Simulation summary

When rhombohedral sodium yttrium fluoride (NaY2F7) (R-3m, no. 166) is calculated with TASK, the calculated difference between the minimum direct gap and the fundamental gap with the TASK functional is 0.02 eV.

When tetragonal intermetallic Sm5Ir2Tl (I4/mcm, no. 140) is calculated with r2SCAN, the degree of cancellation of the positive thermal expansivity contribution by negative-γ phonon modes at T = 300 K (r2SCAN meta-GGA) is 0.00 % and the αV/3 at 300 K (r2SCAN, full QHA) is 14.9 ×10⁻⁶ K⁻¹.

When orthorhombic intermetallic HoMnAl (Imma, no. 74) is calculated with r2SCAN, the shear modulus of elasticity is 53 GPa and the Young's modulus (Y) is 128 GPa.

We ran r2SCAN+rVV10 on monoclinic barium tin phosphide (Ba3Sn2P4) (P2_1/c, no. 14) and found that its volumetric mass density is 4.63 g cm⁻³, its E_compound − E_competing phases is -35 meV atom⁻¹ and its cohesive energy of the solid is 4.05 eV atom⁻¹.

When monoclinic Ba2SiSe4 (P2_1/m, no. 11) is calculated with G0W0 with spin-orbit coupling, the calculated E_gap is 3.96 eV.

When tetragonal zinc beryllium telluride (ZnBeTe2) (I-42d, no. 122) is calculated with HSE06, the volume per atom is 25.4 Å³ per atom.

When orthorhombic cesium zirconium oxide (Cs2ZrO3) (Cmcm, no. 63) is calculated with r2SCAN, the E_form is -2.67 eV atom⁻¹.

When orthorhombic Cu2NiTeO6 (Ibca, no. 73) (temperature: 300) is calculated with Boltzmann equation in PET-OMat, on a structure that the potential relaxed and DFT didn't, the mode-averaged relative phonon linewidth ⟨Γ/ω⟩ (MLFF + BTE, 300 K) is 6.37 %, the off-diagonal fraction κOD/κL at 300 K (phonon Boltzmann transport, MLFF) is 30.16 %, the four-phonon scattering fraction for heat-carrying phonons at 300 K (BTE, MLIP) is 16.6 % and the MLIP-BTE mean free path Λ50 at 50% thermal conductivity accumulation at 300 K is 24.6 nm.